First-principles data

crystal, space group, system, functional, remark, result
Ge2SiS4, P21/c, "antisite S on the Ge sublattice, 4e Wyckoff site, (x, y, z) = (0.03, 0.17, 0.28)", DD-RSH-CAM, -, transition level (+2/0) above Ev 0.70 eV; transition level (+2/0) below Ec 2.69 eV; transition level (0/-2) above Ev 1.74 eV; transition level (0/-2) below Ec 1.65 eV
w-AlN, -, defect pair of substitutional Hf on the Al site and substitutional Hf on the Al site, HSE06, -, double donor level (+2/+1) above Ev 3.59 eV; double donor level (+2/+1) below Ec 2.00 eV; donor level (+1/0) above Ev 4.41 eV; donor level (+1/0) below Ec 1.19 eV; acceptor level (0/-1) above Ev 5.03 eV; acceptor level (0/-1) below Ec 0.57 eV
garnet-type Ca3In2Si3O12, -, substitutional Li on the Ca site, r²SCAN with HSE06 band edges, further charges may be stable, acceptor level (0/-1) above Ev 1.71 eV; acceptor level (0/-1) below Ec 3.96 eV
YScSe3 (yttrium scandium selenide), C2/m, native Y interstitial, r²SCAN+rVV10 with HSE06 band edges, further charges may be stable, triple donor level (+3/+2) above Ev 1.30 eV; triple donor level (+3/+2) below Ec 0.14 eV